Calculated properties

- interstitial O near the interface of amorphous Al2O3 on amorphous InGaZnO4, 3.0 Å into the amorphous InGaZnO4 from interface 2, bonded to 1 In + 1 O + 1 Zn at charge 0, bonded to 1 Al + 2 In + 1 Zn at charge -2: TASK (remark: one site in one model; a metastable level in HSE06; the glass itself may hold the carrier; includes a wider rearrangement of the stack; not converged with the cell's size; its depth differs with its charge; the same calculation in HSE06 missed its lab check) (-1/-2) charge transition level above the VBM of amorphous InGaZnO₄ 0.39 eV
- Zn on the Si site near the a-SiO₂/a-InGaZnO₄ heterointerface (interface model 2), at a depth of 1.6 Å in amorphous SiO₂ from interface 2, 4-fold coordinated by O: r2SCAN (remark: one site in one model; includes a wider rearrangement of the stack; involves a charge at which the stack's own anions bond to each other; not converged with the cell's size; the same calculation in HSE06 missed its lab check) (+1/-2) charge transition level above the VBM of amorphous InGaZnO₄ 0.39 eV